Simulation summary

formula; space group; case; method; remark; result
Pb2Sn2I7Br; -; sheet, +2% biaxial strain in its plane; r2SCAN; -; calculated smallest direct gap 2.740 eV
Si2O3H2; R-3, No. 148; +2.4% uniaxial strain along [0001], other dimensions held; rev-vdW-DF2; -; calculated smallest direct gap 6.272 eV
In4GeO8; C2/m; -; LDA; doubtful: it includes the strain energy of another functional's geometry; formation energy -1.8 eV/atom
GeSi2N4; Cc, No. 9; +2% biaxial strain in the (001) plane; PBEsol+D3(BJ); -; calculated band gap 2.9 eV